DFT results

According to r²SCAN, an O atom (bonded to 3 In; 3.71 Å from the defect) at an O vacancy (charge +2; the missing O was bonded to 2 In and 1 Zn; nearest metals Zn at 2.8 Å, In at 2.9 Å, Zn at 3.2 Å, In at 3.3 Å and Ga at 3.6 Å) in low-density a-InGaZnO₄ (ρ = 5.53 g/cm³) (remark: such values missed their lab check; a learned potential made the glass) has a ¹⁷O NMR quadrupolar coupling parameter C_Q of 4.43 MHz and an asymmetry parameter η of the electric field gradient tensor of 0.71.